r²SCAN+rVV10 run on CuGaS2(101) covered by BaBr2(001) finished: work of separation = 0.361 J/m², shortest distance across = 2.50 Å, interface dipole = -1.03 eV
r²SCAN+rVV10 run on Fm-3m SrF2(111) on R-3m BaSiF6(11-20) finished: work of separation = 0.423 J/m², shortest distance across = 2.58 Å, interface dipole = -0.199 eV
r²SCAN+rVV10 run on Cu(111) covered by NdGa2(0001) finished: work of separation = 2.77 J/m², shortest distance across = 2.55 Å, contact potential = -0.870 eV
r²SCAN+rVV10 run on YScO3(001) covered by CsS(011) finished: work of separation = 0.558 J/m², shortest distance across = 2.62 Å, interface dipole = -2.36 eV